Calculated properties

Crystal	Symmetry	Case	Functional	Result
CuCd3O4	C2/m	start: HSE06	spin-polarised G₀W₀@HSE06	margin from the conduction edge up to the lowest empty d level by G0W0 from HSE06 2.04 eV
CaCuNiTe3	P3	-	r2SCAN	density 5.94 g/cm³; energy above competing phases 61 meV/atom; cohesive energy 3.60 eV/atom; states at Fermi level 0.36 per eV per atom
Pr2B4O8ICl	P1	(001) surface	r2SCAN+rVV10	surface energy 0.28 J/m²
Ti7B12	Immm	-	r2SCAN	shear modulus 253 GPa; Young's modulus 567 GPa
beryllium molybdate (BeMoO4)	I-4	-	AFQMC on cohesion (against r2SCAN)	correction by AFQMC to the cohesive energy -0.08 eV per atom
TiRuS3	P6322	-	r2SCAN+rVV10	volume 16.7 Å³ per atom
Cr4GaGeC2	P63/mmc	double counting: fixed, bands: pbesol, kelvin: 600	PBEsol+DMFT at 600 K with a fixed double counting, paramagnetic	paramagnet's gap by DMFT 0.0 eV; mass enhancement by DMFT 1.66; electronic heat capacity coefficient γ by DMFT, per formula unit 32.9 mJ/(mol K²); paramagnet's largest lasting local moment along one axis by DMFT 0.71 μB; largest instantaneous local moment along one axis by DMFT 2.11 μB
strontium peroxide (SrO2)	C2	-	r2SCAN	calculated band gap 3.66 eV
AgAu4Zn2Al	P4/mmm	-	the RPA on the bulk modulus (on r2SCAN's orbitals)	bulk modulus by the RPA 139 GPa
Y2Mn2CoGa	C2/m	-	r2SCAN	volume 18.5 Å³ per atom
Li3La3As4	I-43d	-	HSE06	calculated least direct gap 0.80 eV; calculated band gap with spin-orbit coupling 0.67 eV
SrSb2Te4	Pnma	-	r2SCAN+rVV10	calculated band gap 0.55 eV